Computed values

With PBE+D3(BJ), we obtain for MoWSe2Te2 (P3m1, no. 156) (under biaxial strain of -1.5% in the (0001) plane) a cell volume per atom of 21.2 Å³ per atom.